Relaxed structures from a DFT study of these cases:
- bulk polar (Pca21) HfO2; stress-free
- bulk hcp Ru; stress-free
- a shorted capacitor of polar (Pca21) HfO2 (111) between Ru(0001) electrodes; 6 cation planes thick, hcp Ru strained to fit the film, abrupt single-domain model

They can include metastable forms, forms that only their symmetry keeps from distorting, and reference structures, such as a clean host or a free molecule. Many lattices were held, and may come from another functional. Learned potentials proposed many of the starting structures, and made any amorphous part.

A periodic stack of film and electrode (24 Hf, 2 N, 46 O and 42 Ru atoms), relaxed in r2SCAN+rVV10 with its third lattice vector free:
114
Lattice="-3.4706 6.1986 0 -7.2375 0 0 0.8156 0.5104 30.6827" pbc="T T T"
Hf -8.897 3.228 0.13
O -3.496 1.999 0.475
O -6.886 2.938 0.939
O -8.991 5.402 0.912
O -0.637 0.437 1.686
O -4.559 3.766 1.887
O -6.785 6.21 2.042
O -1.834 3.225 2.242
Hf -3.536 2.058 2.711
O -5.45 1.182 2.772
Hf -7.248 2.114 2.842
Hf -8.614 5.278 2.95
Hf -5.127 5.344 3.04
O -6.9 4.108 3.468
O -1.742 1.238 3.783
O -3.186 5.094 3.851
O -4.082 2.564 4.605
O -8.022 5.84 4.908
O -6.802 2.126 5.023
O -5.307 5.335 5.18
O -1.688 3.299 5.661
Hf -6.98 4.147 5.684
Hf -3.487 4.226 5.781
Hf -1.383 1.189 5.862
Hf -5.123 1.268 5.972
O -10.375 6.217 6.4
O -5.194 3.349 6.724
O -3.181 1.019 6.793
O -7.546 4.657 7.567
O -0.789 1.755 7.832
O -3.028 4.232 7.955
O -5.307 1.245 8.11
O -5.155 5.405 8.592
Hf -3.216 6.259 8.613
Hf -6.957 6.333 8.72
Hf -4.848 3.298 8.804
Hf -8.591 3.374 8.914
O -3.139 2.126 9.346
O -6.646 3.122 9.734
O -8.669 5.462 9.672
O -0.323 0.578 10.497
O -4.257 3.865 10.759
O -6.492 6.331 10.887
O -1.532 3.352 11.049
O -5.152 1.312 11.541
Hf -3.217 2.166 11.545
Hf -6.961 2.239 11.646
Hf -8.303 5.403 11.753
Hf -4.814 5.473 11.855
O -6.589 4.222 12.304
O -1.462 1.382 12.618
O -2.867 5.24 12.643
O -3.829 2.736 13.413
O -7.628 6.004 13.699
O -6.519 2.235 13.803
O -4.994 5.466 13.996
O -8.589 3.498 14.531
Hf -6.677 4.276 14.517
Hf -3.232 4.314 14.616
Hf -0.989 1.289 14.666
Hf -4.824 1.384 14.743
O -10.012 6.276 15.104
N -5.042 3.48 15.825
N -2.888 1.551 15.874
Ru -3.987 0.447 17.225
Ru -6.1 2.314 17.216
Ru -3.466 3.125 17.166
Ru -8.078 4.07 17.245
Ru -2.845 5.891 17.221
Ru -1.448 1.392 17.317
Ru -5.462 4.914 17.266
Ru -5.575 0.796 19.292
Ru -7.621 2.562 19.336
Ru -2.415 4.31 19.291
Ru -7.046 5.198 19.319
Ru -4.416 6.102 19.319
Ru -2.997 1.667 19.41
Ru -5.017 3.434 19.37
Ru -4.063 0.483 21.449
Ru -1.429 1.373 21.424
Ru -6.083 2.259 21.44
Ru -3.463 3.17 21.43
Ru -2.879 5.813 21.413
Ru -8.116 4.048 21.454
Ru -5.491 4.929 21.451
Ru -5.614 0.767 23.57
Ru -2.976 1.662 23.574
Ru -7.644 2.546 23.567
Ru -5.02 3.432 23.566
Ru -2.41 4.33 23.576
Ru -7.05 5.194 23.571
Ru -4.426 6.095 23.58
Ru -4.036 0.496 25.662
Ru -1.458 1.362 25.731
Ru -6.09 2.265 25.657
Ru -3.473 3.149 25.654
Ru -8.129 4.014 25.721
Ru -5.473 4.901 25.702
Ru -2.897 5.805 25.747
Ru -5.52 0.847 27.702
Ru -2.993 1.635 27.712
Ru -7.616 2.489 27.735
Ru -4.988 3.425 27.677
Ru -7.023 5.177 27.671
Ru -2.456 4.312 27.787
Ru -4.502 6.055 27.81
O -6.997 4.981 29.646
O -4.77 1.613 29.843
O -0.259 2.132 29.789
O -2.475 4.682 29.912
O -4.64 5.827 30.254
Hf -4.336 3.7 30.55
Hf -2.698 6.689 30.507
Hf -3.025 0.511 30.598

A periodic stack of film and electrode (24 Hf, 2 N, 46 O and 42 Ru atoms), relaxed in r2SCAN+rVV10 with its third lattice vector free:
114
Lattice="-3.4706 6.1986 0 -7.2375 0 0 2.4947 -1.3526 30.7119" pbc="T T T"
Hf -5.176 3.141 0.03
Hf -8.905 3.176 0.042
Hf -7.334 6.178 0.005
O -3.396 1.945 0.497
O -8.986 5.245 0.84
O -7.025 2.902 0.897
O -0.663 0.389 1.71
O -4.632 3.632 1.979
O -3.397 -0.022 2.128
O -1.89 3.17 2.241
O -5.517 1.123 2.718
Hf -3.553 1.992 2.775
Hf -7.314 2.068 2.869
Hf -8.684 5.214 2.96
Hf -5.184 5.29 3.056
O -6.96 4.053 3.467
O -1.774 1.175 3.805
O -3.251 5.021 3.858
O -4.132 2.477 4.642
O -8.097 5.775 4.907
O -6.852 2.065 5.027
O -5.369 5.268 5.181
O -1.747 3.233 5.663
Hf -7.045 4.087 5.702
Hf -3.55 4.16 5.81
Hf -1.441 1.127 5.899
Hf -5.187 1.197 6.006
O 0.271 -0.046 6.411
O -5.261 3.282 6.737
O -3.244 0.943 6.805
O -7.614 4.593 7.577
O -0.839 1.702 7.841
O -3.087 4.163 7.958
O -5.368 1.177 8.133
Hf 0.188 -0.009 8.646
O -5.218 5.348 8.571
Hf -3.553 0.063 8.751
Hf -4.912 3.242 8.829
Hf -1.417 3.312 8.943
O -3.192 2.058 9.35
O -8.741 5.386 9.687
O -6.709 3.068 9.754
O -0.401 0.517 10.511
O -4.282 3.849 10.733
O -3.086 0.041 10.894
O -1.588 3.296 11.082
O -5.218 1.243 11.516
Hf -3.279 2.1 11.546
Hf -7.029 2.163 11.679
Hf -8.363 5.333 11.783
Hf -4.877 5.403 11.91
O -6.62 4.155 12.33
O -1.537 1.298 12.626
O -2.934 5.252 12.711
O -3.953 2.767 13.3
O -4.209 -0.242 13.689
O -6.608 2.135 13.81
O -5.048 5.447 14.094
O -1.407 3.458 14.364
Hf -6.75 4.208 14.536
Hf -3.27 4.23 14.619
Hf -4.912 1.319 14.742
Hf -1.1 1.264 14.7
O 0.671 0.064 15.27
O -2.984 1.592 15.375
O -5.035 3.34 15.43
Ru -5.906 0.348 17.336
Ru -3.134 1.314 17.412
Ru -7.291 4.842 17.433
Ru -1.175 -0.456 17.487
Ru -0.598 2.246 17.453
Ru -5.231 3.147 17.458
Ru -2.572 3.98 17.505
Ru -2.731 -0.181 19.483
Ru -0.11 0.726 19.491
Ru -4.757 1.584 19.451
Ru -2.133 2.471 19.506
Ru -6.785 3.386 19.513
Ru -4.153 4.25 19.51
Ru -8.794 5.142 19.518
Ru -1.175 -0.463 21.602
Ru -5.805 0.431 21.588
Ru -3.217 1.306 21.598
Ru -0.598 2.192 21.612
Ru -5.223 3.064 21.594
Ru -2.617 3.96 21.623
Ru -7.254 4.851 21.615
Ru -2.716 -0.172 23.724
Ru -0.124 0.694 23.731
Ru -6.78 3.361 23.735
Ru -4.186 4.239 23.727
Ru -4.738 1.589 23.753
Ru -2.14 2.461 23.756
Ru -1.561 5.13 23.752
Ru -5.805 0.439 25.799
Ru -5.226 3.068 25.843
Ru -2.627 3.954 25.843
Ru -7.243 4.863 25.849
Ru -1.182 -0.477 25.875
Ru -3.213 1.327 25.925
Ru -0.597 2.171 25.853
Ru 1.895 -1.054 27.84
Ru -0.091 0.641 27.931
Ru -2.029 2.515 27.932
Ru -6.807 3.386 27.896
Ru -4.171 4.211 27.9
Ru -2.724 -0.149 27.956
Ru -4.75 1.579 28.062
N -5.323 3.144 29.255
N 1.403 0.253 29.361
O -0.94 2.811 29.968
O -3.077 -0.21 30.115
Hf -1.062 4.784 30.554
O -3.046 3.889 30.66
